crystal  symmetry  case  method  remark  result
the fourth transition state in the aqueous cleavage of the Si-N bond of Si(NH2)2F-NHSiH3 (a cluster model of silicon nitride) by HF  -  2 further explicit waters, etchant at 1 mol/L, associative path; at this point: H transfer  B3LYP-D4/C-PCM  -  length of the Si–N bond to the leaving group 1.957 angstrom; absolute value of the imaginary frequency 924 cm-1
surface reaction SiI$_2$N(C(CH$_3$)(NCH(CH$_3$)$_2$))(CH(CH$_3$)$_2$)(ads) → iPr-AMD(ads) + SiI$_2$(ads) on δ-Ni$_2$Si(100) with Ni termination (lattice parameters b < a < c)  -  iPr-amd: N,N'-diisopropylacetamidinate  harmonic transition-state theory on r²SCAN+rVV10//rev-vdW-DF2  the same calculation in rev-vdW-DF2 missed its lab check on barriers; a bond is so stretched that an adsorbate may be little more than its pieces  log10 of the reverse rate coefficient in s⁻¹ per surface site at 300 °C, for unit coverages of the reacting species 1.8
methylated amorphous SiO$_2$ as a model for SiOCH, with 2.8 Si–CH$_3$ nm⁻² and 1.4 OH nm⁻²  -  reaction O-H* + Ru(tmm)(CO)3 → O-Ru(CO)3(tmm·H)* (Ru(tmm)(CO)3 = tricarbonyl(trimethylenemethane)ruthenium) at a full inhibitor layer of 1,3-dimethylimidazol-2-ylidene (bound by IMe + H* → C5H9N2*; 0.7 per nm²), 1.45 nm² cell  HSE06-D3(BJ)//r²SCAN+rVV10  not checked against measurements; from a constrained structure, not a true saddle; one patch of a glass that a learned potential made; the slab may have a lower form; the true top may be higher  ΔE$_{TS}$ (vs. separated reactants) 0.50 eV; surface reaction barrier starting from the adsorbed state 1.08 eV; transition-state destabilization by the inhibitor (positive if raised), inhibited minus uninhibited surface at their respective best sites 0.06 eV
gas-phase dissociation InMeCl2 → InMeCl + Cl  -  -  CCSD(T)//ωB97X-D3(BJ)  not checked against measurements  bond cleavage energy at 0 K 3.94 eV
tetragonal yttrium nickel borocarbide  I4/mmm  r2SCAN structure  DFT (PBEsol)  -  ballistic conductance per unit area across the (001) plane 0.665 ×10¹⁵ S/m²; ballistic conductance per unit area across the (100) plane 0.745 ×10¹⁵ S/m²; ballistic conductance per unit area across the (110) plane 0.790 ×10¹⁵ S/m²; ballistic conductance per unit area across the (101) plane 0.749 ×10¹⁵ S/m²; ballistic conductance per unit area across the (111) plane 0.781 ×10¹⁵ S/m²
surface decomposition of RuHCl(CO)$_3$* to RuCl(CO)$_3$* + H* on the Al termination of RuAl(100)  -  -  RPBE//rev-vdW-DF2  the barrier may be too low, as DFT didn't follow the whole path  E$_a$ from the adsorbed reactant 0.62 eV
Al3Sc  Pm-3m  free-standing 0.71 nm thick (111) film, 3 atomic layers, with 3.5 H atoms/nm² adsorbed in an ordered layer on the top face, 300 K, current along [1-21]  PBEsol on rescaled r²SCAN geometries  not checked against measurements  conductance per unit width in the ballistic limit (Fermi energy shifted by -0.2 eV) 4.23 G₀/nm; conductance per unit width in the ballistic limit (Fermi energy shifted by -0.1 eV) 3.45 G₀/nm; conductance per unit width in the ballistic limit (Fermi energy shifted by +0.1 eV) 3.48 G₀/nm; conductance per unit width in the ballistic limit (Fermi energy shifted by +0.2 eV) 4.53 G₀/nm
Si(100)-p(2×2) (clean, buckled dimers)  -  N atom (bonded to 2 H and N, and to Si of the surface) of intact adsorbed N2H4, coverage 0.85 per nm²  PBEsol ΔSCF on r²SCAN+rVV10 geometries  at best metastable, as a reacted form is lower  N 1s BE (vs. E$_{vac}$ of the adsorbate-free surface, one-point calibration to experiment) 406.99 eV
oxygen vacancy with 2 incorporated hydrogen atoms near the interface of amorphous Al$_2$O$_3$ on amorphous InGa$_3$Zn$_2$O$_8$  -  0.8 Å into the amorphous InGa3Zn2O8 from interface 2  hybrid DFT (HSE06)  one site in one model; a lower structure may be missing; the passivant doesn't stay bonded at the defect; not checked against measurements  binding energy (positive if bound) relative to 2 separate atoms of interstitial H 5.5 Å into the amorphous InGa$_3$Zn$_2$O$_8$, Fermi level at the VBM of amorphous InGa$_3$Zn$_2$O$_8$ -0.38 eV; E$_B$ (bound if positive) relative to 2 separate interstitial H atoms at 5.5 Å in a-InGa$_3$Zn$_2$O$_8$, for E$_F$ = E$_{midgap}$(a-InGa$_3$Zn$_2$O$_8$) -0.38 eV; BE (positive if bound) vs. 2 separate interstitial H 5.5 Å into a-InGa$_3$Zn$_2$O$_8$, E$_F$ set at the a-InGa$_3$Zn$_2$O$_8$ CBM -0.38 eV
interstitial C at the metastable form of the coincidence interface of C54 TiSi2(001) with N-terminated wurtzite AlN(000-1)  -  one solute atom per 0.79 nm², matched at 4:9 surface cells, rotated by 0.1°, AlN strained by 2.5% and 1.9%, with a the shortest axis and c the longest  DFT (r2SCAN)  this method missed its lab check; an idealized interface, with no sites tried inside the AlN; the clean interface may be only metastable; the fracture surfaces are metastable; may not be fully relaxed; the conductor would break within itself first  effect of solute on work of separation, per solute atom, Rice-Wang (positive = cohesion-enhancing, negative = embrittling), TiSi$_2$-side fracture surface carrying the solute -0.34 eV; ΔW$_{sep}$/A, solute on the TiSi$_2$ fracture surface -0.07 J/m^2
uncovered Cu(111) compared with a SiOCH surrogate, methylated amorphous SiO$_2$ carrying 2.8 Si-bound CH$_3$ and 1.4 OH per nm²  -  initial uptake of bis(ethylcyclopentadienyl)ruthenium after the inhibitor benzotriazole (100 Pa; a full layer wherever it stays), precursor at 10 Pa  transition-state theory on rev-vdW-DF2//r²SCAN+rVV10 (no better than guessing on published processes)  this method missed its lab check on sticking probabilities; first steps on ideal surfaces, not a film's selectivity; one patch of a glass that a learned potential made; the slab may have a lower form; this approach missed its lab check on selectivity; uptake on Cu(111) is rough; uptake on SiOCH may be too high  log10 of the uptake selectivity for Cu(111) over SiOCH (ratio of rates) at 250 °C -23.2; log10 of the uptake selectivity for Cu(111) over SiOCH (ratio of rates) at 350 °C -20.0
amorphous phase of In-Ga-Zn-O with 3:1:2 cation stoichiometry  -  In atom (bonded to 6 O; 2.74 Å from the defect) at an O vacancy holding two H (charge +2; as one H on metal and a hydroxyl; the missing O was bonded to 2 In, 1 Ga and 1 Zn; nearest metals In at 2.0 Å, In at 2.2 Å, Ga at 2.2 Å, Zn at 2.9 Å and Ga at 3.4 Å)  HSE06 on r²SCAN geometries  such values missed their lab check, which had only other elements; a learned potential made the glass  quadrupole coupling constant C_Q of ¹¹⁵In 237 MHz